tetragonal rutile SnO₂, Cd on the Sn site, charge 0, spin 1, about D2h symmetry, nucleus: Sn with 6 O at 2.06 to 2.07 Å, 4.21 Å from the atom with the most spin, mean of 8 alike by HSE06 hybrid DFT (remark: the isotropic part lacks core polarization) => principal ¹¹⁹Sn hyperfine value (smallest in size) 10.7 MHz, principal ¹¹⁹Sn hyperfine value (middle in size) 11.2 MHz, principal ¹¹⁹Sn hyperfine value (largest in size) 11.5 MHz